{"compound": "Al4FeHf", "space_group": "Pmma, #51", "method": "r²SCAN", "average Bader volume per Hf atom [Å³]": 16.6, "average Bader volume per Fe atom [Å³]": 30.1, "average Bader volume per Al atom [Å³]": 11.8}
{"compound": "PtPd4Ta2", "space_group": "C2/m, #12", "method": "r²SCAN", "average Bader volume per Ta atom [Å³]": 13.0, "average Bader volume per Pd atom [Å³]": 16.1, "average Bader volume per Pt atom [Å³]": 18.1}
{"compound": "Ce2Cs2Se5", "space_group": "Cmce, #64", "method": "r2SCAN+rVV10", "average Bader volume per Cs atom [Å³]": 37.9, "average Bader volume per Ce atom [Å³]": 19.3, "average Bader volume per Se atom [Å³]": 33.3}
{"compound": "CrCmOS2", "space_group": "C2/m", "method": "r²SCAN", "average Bader volume per Cr atom [Å³]": 9.4, "mean atomic basin volume of curium from Bader analysis [Å³]": 17.4, "average Bader volume per O atom [Å³]": 11.4, "average Bader volume per S atom [Å³]": 22.2}